With r²SCAN, we obtain for the neutral carbon self-interstitial (C_i) in rock salt tantalum monocarbide (32-atom host supercell) a D(E) averaged from about 0.4 eV below to about 0.4 eV above EF of 0.272 states/eV per atom. Calculations on Hf2TeSe3 (space group P-3m1, no. 164) with GGA-PBE yield a D(E) averaged from about 0.4 eV below to about 0.4 eV above EF of 0.157 states/eV per atom. With GGA-PBEsol, we obtain for MoNbW4C6 (space group Cm, no. 8) a D(E) averaged from about 0.4 eV below to about 0.4 eV above EF of 0.285 states/eV per atom and a ΔE_mix vs. Cm W2MoC3 and Cm W2NbC3 of -1.147 meV/atom. Calculations on bismuth-site magnesium (Mg_Bi) in BiCu (space group P6_3/mmc, no. 194) (1 out of 16) with GGA-PBE (remark: doubtful: the average over energy may be far from the value at the Fermi level itself, and can even change the other way) yield a D(E) averaged from about 0.4 eV below to about 0.4 eV above EF of 0.370 states/eV per atom. Calculations on germanium-site arsenic (As_Ge) (site 4 of 4) in Sn3Si3C2Ge4 (space group Pmm2, no. 25) (doped with 25% arsenic) with GGA-PBEsol yield a D(E) averaged from about 0.4 eV below to about 0.4 eV above EF of 0.275 states/eV per atom. Calculations on indium at a substitutional site (In_Au) in body-centered cubic gold (1 out of 32) with GGA-PBE (remark: doubtful) yield a D(E) averaged from about 0.4 eV below to about 0.4 eV above EF of 0.311 states/eV per atom. With PBE+D3(BJ), we obtain for selenium-site sulfur (S_Se) (next to 1 Mo and 2 Nb) in MoNbSe4 (space group Pmma, no. 51) (1 out of 16) a D(E) averaged from about 0.4 eV below to about 0.4 eV above EF of 0.480 states/eV per atom. With GGA-PBE, we obtain for MoSiC2 (space group P-4m2, no. 115) a D(E) averaged from about 0.4 eV below to about 0.4 eV above EF of 0.654 states/eV per atom. With GGA-PBEsol, we obtain for AlTi5SiC3 (space group R3m, no. 160) a D(E) averaged from about 0.4 eV below to about 0.4 eV above EF of 0.330 states/eV per atom. With GFN1-xTB (tight binding), we obtain for neutral antisite silicon on the carbon sublattice (Si_C) (next to 3 Ge and 1 Si) in Si2CGe (space group R3m, no. 160) (32-atom host supercell) a D(E) averaged from about 0.4 eV below to about 0.4 eV above EF of 0.172 states/eV per atom. With GGA-PBEsol, we obtain for ZrN (zirconium mononitride) (space group P-3m1, no. 164) a D(E) averaged from about 0.4 eV below to about 0.4 eV above EF of 0.361 states/eV per atom. Calculations on Mo2W (space group C2/m, no. 12) with DFT-LDA yield a D(E) averaged from about 0.4 eV below to about 0.4 eV above EF of 0.589 states/eV per atom. Calculations on fcc ruthenium metal with AM05 yield a D(E) averaged from about 0.4 eV below to about 0.4 eV above EF of 0.981 states/eV per atom. Calculations on Co3Ni2Si10 (space group P-1) with rVV10 yield a D(E) averaged from about 0.4 eV below to about 0.4 eV above EF of 0.206 states/eV per atom. Calculations on platinum-site silver (Ag_Pt) (next to 8 Fe, 2 Ni and 2 Pt) in NiPt2CoFe4 (space group Cm, no. 8) (doped with 25% silver) with DFT-LDA yield a D(E) averaged from about 0.4 eV below to about 0.4 eV above EF of 0.944 states/eV per atom, a spin polarization near the Fermi level of -34.43 %, a net spin magnetisation per cell of 26.36 Bohr magnetons and a highest spin moment of any atom of 2.715 Bohr magnetons. With r²SCAN, we obtain for tantalum-site vanadium (site 1 of 3) in TaSiC2 (space group P3m1, no. 156) (doped with 16.7% vanadium) a D(E) averaged from about 0.4 eV below to about 0.4 eV above EF of 0.297 states/eV per atom.